First-principles data

transition-state theory on ωB97M-V//r2SCAN+rVV10 run on amorphous Si3N4 with 4.3 NH2 and 4.3 NH per nm², reaction N-[C4H8O]* + Ru(EtCp)2 → N-Ru(EtCp)* + [C4H8O]EtCp* (Ru(EtCp)2 = bis(ethylcyclopentadienyl)ruthenium) at a full inhibitor layer of butanal (bound by butanal → C4H8O*; 0.9 per nm²), 1.16 nm² cell, gas at 10 Pa (remark: not checked against measurements; a structure isn't fully relaxed; from a constrained structure, not a true saddle; its edge-sharing tetrahedra may be unusually reactive; one patch of a glass that a learned potential made; the final products' energy is unknown; the slab has a lower form; with estimated vibrations) finished: log10 of the net rate per site in s⁻¹ at 150 °C, for this reaction in the absence of competing ones = -63.6, log10 of the net rate per site in s⁻¹ at 250 °C, for this reaction in the absence of competing ones = -51.7, log10 of the net rate per site in s⁻¹ at 350 °C, for this reaction in the absence of competing ones = -43.6
transition-state theory on rev-vdW-DF2//r2SCAN+rVV10 run on a-Al2O3 with a surface OH coverage of 7.2 per nm², reaction MoCl5 → MoCl4* + Cl* at a full inhibitor layer of hexanethiol (bound by HexSH + OH* → C6H13S* + H2O; 4.5 per nm²), 1.11 nm² supercell, gas pressure 10 Pa (remark: not checked against measurements; a higher saddle may lie on the way; a surface atom is drawn up, over an unknown barrier; an unconfirmed saddle; one patch of a glass that a learned potential made; the product can fall back, so it assumes a further step that takes 1 s; the slab has a lower form; with estimated vibrations) finished: log10 of the net rate per site in s⁻¹ at 250 °C, for this reaction in the absence of competing ones = -25.7, log10 of the net rate per site in s⁻¹ at 400 °C, for this reaction in the absence of competing ones = -23.1, log10 of the net rate per site in s⁻¹ at 550 °C, for this reaction in the absence of competing ones = -21.4
transition-state theory on optB88-vdW//r2SCAN+rVV10 run on amorphous SiO2 with 4.1 OH per nm², reaction O-H* + Ru(tmm)(CO)3 → O-Ru(CO)3(tmm·H)* (Ru(tmm)(CO)3 = tricarbonyl(trimethylenemethane)ruthenium) at a full inhibitor layer of (dimethylamino)trimethylsilane (bound by SiMe3(NMe2) + H* → SiC3H9* + C2H7N; 2.8 per nm²), 1.45 nm² cell, gas at 10 Pa (remark: not checked against measurements; an unconfirmed saddle; one patch of a glass that a learned potential made; the product can fall back, so it assumes a further step that takes 1 s; the slab has a lower form; with estimated vibrations) finished: log10 of the net rate per site in s⁻¹ at 150 °C, for this reaction in the absence of competing ones = -32.2, log10 of the net rate per site in s⁻¹ at 250 °C, for this reaction in the absence of competing ones = -28.8, log10 of the net rate per site in s⁻¹ at 350 °C, for this reaction in the absence of competing ones = -26.5
transition-state theory on ωB97M-V//r2SCAN+rVV10 run on a-HfO2 with a surface OH coverage of 6.7 per nm², reaction O-H* + HfI4 → O-HfI3* + HI at a full inhibitor layer of butanethiol (bound by BuSH + OH* → C4H9S* + H2O; 3.3 per nm²), 1.19 nm² supercell, gas pressure 10 Pa (remark: not checked against measurements; one patch of a glass that a learned potential made; with estimated vibrations) finished: log10 of the net rate per site in s⁻¹ at 150 °C, for this reaction in the absence of competing ones = -5.0, log10 of the net rate per site in s⁻¹ at 250 °C, for this reaction in the absence of competing ones = -1.8, log10 of the net rate per site in s⁻¹ at 350 °C, for this reaction in the absence of competing ones = -1.5
transition-state theory on optB88-vdW//r2SCAN+rVV10 run on bare W(110), reaction AlMe3 → AlMe2* + Me* (AlMe3 = trimethylaluminium) at a full inhibitor layer of aniline (bound by aniline → C6H6N* + ½ H2; 2.0 per nm²), less one molecule per cell,, 1.48 nm² cell, gas at 10 Pa (remark: not checked against measurements; with estimated vibrations) finished: log10 of the net rate per site in s⁻¹ at 150 °C, for this reaction in the absence of competing ones = 4.3, log10 of the net rate per site in s⁻¹ at 250 °C, for this reaction in the absence of competing ones = 3.7, log10 of the net rate per site in s⁻¹ at 350 °C, for this reaction in the absence of competing ones = 2.9
transition-state theory on optB88-vdW//r2SCAN+rVV10 run on bare Cu(111) surface, reaction Hf(NMe2)4 → Hf(NMe2)3* + NMe2* (Hf(NMe2)4 = tetrakis(dimethylamido)hafnium) at a full inhibitor layer of benzotriazole (bound by benzotriazole → C6H4N3* + ½ H2; 4.7 per nm²), less one molecule per cell,, 1.48 nm² supercell, gas pressure 10 Pa (remark: not checked against measurements; from a constrained structure, not a true saddle; the final products' energy is unknown; the inhibitors move aside, over an unknown barrier; with estimated vibrations) finished: log10 of the net rate per site in s⁻¹ at 150 °C, for this reaction in the absence of competing ones = -30.9, log10 of the net rate per site in s⁻¹ at 250 °C, for this reaction in the absence of competing ones = -26.1, log10 of the net rate per site in s⁻¹ at 350 °C, for this reaction in the absence of competing ones = -22.7
transition-state theory on rev-vdW-DF2//r2SCAN+rVV10 run on bare Ru(0001) surface, reaction [C4H9S]* + TiCl4 → Cl* + [C4H9S]TiCl3 at a full inhibitor layer of butanethiol (bound by BuSH → C4H9S* + ½ H2; 5.7 per nm²), 1.57 nm² supercell, gas pressure 10 Pa (remark: not checked against measurements; from a constrained structure, not a true saddle; the separated products may be too high; the top may be a constrained point on the way into the layer; with estimated vibrations) finished: log10 of the net rate per site in s⁻¹ at 150 °C, for this reaction in the absence of competing ones = -27.6, log10 of the net rate per site in s⁻¹ at 250 °C, for this reaction in the absence of competing ones = -22.4, log10 of the net rate per site in s⁻¹ at 350 °C, for this reaction in the absence of competing ones = -18.8
transition-state theory on optB88-vdW//r2SCAN+rVV10 run on bare Mo(110) surface, reaction Si(OH)(OtBu)3 → Si(OtBu)3* + OH* (Si(OH)(OtBu)3 = tris(tert-butoxy)(hydroxy)silane), 1.12 nm² supercell, gas pressure 10 Pa (remark: r2SCAN+rVV10 missed its lab check on sticking probabilities; crowded by its periodic images; the adsorbed molecule has a nearly broken bond; the product can fall back, so it assumes a further step that takes 1 s) finished: log10 of the net rate per site in s⁻¹ at 150 °C, for this reaction in the absence of competing ones = 4.2, log10 of the net rate per site in s⁻¹ at 250 °C, for this reaction in the absence of competing ones = 4.2, log10 of the net rate per site in s⁻¹ at 350 °C, for this reaction in the absence of competing ones = 4.0, log10 of the net rate per site in s⁻¹ at 450 °C, for this reaction in the absence of competing ones = 1.7